| Compound | Symmetry | System | experiment | Theory | Remark | Result |
|---|---|---|---|---|---|---|
| tetragonal YSc2Sb3 | #139 | - | - | PBEsol | - | lowest optical phonon at the zone centre (negative if imaginary) 56.12 cm⁻¹ |
| monoclinic Mo3PtSe2S2Te4 | #8 | - | - | r2SCAN | - | formation energy -0.5 eV/atom |
| Hf3N | R-3c | (10-10) surface, 8.0 Å film | - | HSE06 | - | theoretical band gap 0.0 eV |
| AlB2-type HfB2 | P6/mmm | Rh substituting for Hf, 1 in 8 | - | r2SCAN+rVV10 | - | density of states within about 0.4 eV of the Fermi level 0.197 states/eV per atom |
| hexagonal FeCo5 | #189 | - | - | LDA | doubtful: it includes the strain energy of another functional's geometry | formation energy 0.0 eV/atom |
| (001)-oriented monoclinic Ca5Au2 surface | #15 | 11.4 Å thin film | - | PET-MAD-S 1.6 (machine-learned potential) | - | surface energy 0.7 J/m2 |
| monoclinic Ta3Mo5C4N4 | #8 | substitutional B on the C site (site 3 of 3), 1 of 8 replaced | - | r2SCAN+SOC | doubtful: it includes the strain energy of another functional's geometry | substitution energy 0.5 eV |
| rhombohedral RbKSrCr2O8 | #160 | - | - | r2SCAN | - | formation energy -2.3 eV/atom |
| tetragonal ordered Mg0.5Zn0.5Ga3 | #123 | - | - | PBEsol | - | density of states within about 0.4 eV of the Fermi level 0.365 states/eV per atom |
| tetragonal La2Pd5Ge2 | #123 | neutral Pd on the La site (12-fold site), 36-atom host supercell | - | r2SCAN | - | density of states within about 0.4 eV of the Fermi level 0.500 states/eV per atom |
| Sc3Pd12Sn | P4/mmm | neutral Pd vacancy (site 2 of 5), 32-atom cell, from the pure elements | - | MACE-MPA-0 (machine-learned potential) | - | formation energy 1.2 eV |
| Mg3Cd3S2Te4 | P1 | Se substituting for Te (site 3 of 4), 1 in 12 | - | PBEsol | - | substitution energy -0.5 eV |
| cubic LaYPdCu | #216 | - | - | r2SCAN+SOC | - | density of states within about 0.2 eV of the Fermi level 0.728 states/eV per atom |
| (001)-oriented orthorhombic UTcC2 surface | #62 | 11.0 Å thin film | - | PBEsol | - | surface energy 3.0 J/m2 |
| (10-10)-oriented hexagonal CaNi2 surface | #194 | 8.6 Å thin film | - | HSE06 | doubtful: it includes the strain energy of another functional's geometry | surface energy 1.0 J/m2 |
| CoCu7Al2 | Pm | - | - | EAM (force field) | - | shear modulus (Hill average) 26.80 GPa; Young's modulus (Hill average) 73.15 GPa; highest zone-centre vibration of the computed cell 373.3 cm⁻¹; energy of mixing from Cu4Al and Co4Al in the R-3m structure 9.486 meV/atom; Poisson's ratio (Hill average) 0.365; longitudinal speed of sound in a polycrystal 4.153 km/s |
| monoclinic Fe2Pd6CuAg | #8 | - | - | r2SCAN | - | density of states within about 0.4 eV of the Fermi level 0.628 states/eV per atom; spin polarisation near the Fermi level -40.73 %; largest spin moment on one atom 3.253 μB |
| half-Heusler HfIrAs | - | - | - | PBEsol | - | longitudinal speed of sound in a polycrystal 4.457 km/s; transverse speed of sound in a polycrystal 2.191 km/s; elastic Debye temperature 276.4 K |
| rhombohedral Ta2VN3 | #155 | - | - | PBEsol | - | density of states within about 0.4 eV of the Fermi level 0.119 states/eV per atom; shear modulus (Hill average) 248.4 GPa; Young's modulus (Hill average) 605.1 GPa; highest zone-centre vibration of the computed cell 640.4 cm⁻¹; energy of mixing from TaN and VN in the P-6m2 structure 24.38 meV/atom; Poisson's ratio (Hill average) 0.218 |
| (110)-oriented zinc-blende AlAs surface | - | 16.1 Å thin film | AlAs (F-43m): ionisation energy = 6 eV | HSE06@PBE | - | ionization potential 5.7 eV |
| MgSn3O4 | - | neutral Mg monovacancy in a sheet, 32-atom supercell, referenced to the pure elements | - | MACE-MPA-0 (machine-learned potential) | - | formation energy 3.9 eV |
| Ca2Mg4Zn | R-3m | - | - | PBEsol | without LO-TO splitting | highest zone-center phonon 248 cm-1 |
| (010)-oriented orthorhombic TaNiGe surface | #62 | 5.6 Å thin film | - | HSE06 | - | work function 4.8 eV |
| monoclinic ordered Hf0.5Zr0.5VS4 | #12 | 2D form, 2-layer stack | - | r2SCAN | - | electron affinity 6.1 eV |